{"compound": "Al(C2H5)3* + RuCl4* → Al(C2H5)3Cl* + RuCl3* on RuAl(100) (Al termination)", "method": "harmonic transition-state theory on r²SCAN+rVV10//rev-vdW-DF2", "remark": "the same calculation in rev-vdW-DF2 missed its lab check on barriers; close to its periodic image, so may depend on the cell's size; only an estimate, as no saddle converged", "common logarithm of the rate constant of the forward reaction in s⁻¹ per site, at 200 °C and unit coverages": 7.0, "common logarithm of the rate constant of the forward reaction in s⁻¹ per site, at 300 °C and unit coverages": 8.1, "common logarithm of the rate constant of the forward reaction in s⁻¹ per site, at 400 °C and unit coverages": 8.8}
{"compound": "non-crystalline SiO2 carrying 4.1 Si-CH3 terminations per nm² of surface", "method": "HSE06 ΔSCF on r²SCAN+rVV10 geometries", "remark": "its lab check passed, but had no case like this; one small patch, and a learned potential made the glass", "Si 2p3/2 binding energy (interior line, about 5 Å deep, referenced to the vacuum level, calibrated to one measured line) [eV]": 108.10, "O 1s binding energy (interior line, about 5 Å deep, referenced to the vacuum level, calibrated to one measured line) [eV]": 537.28}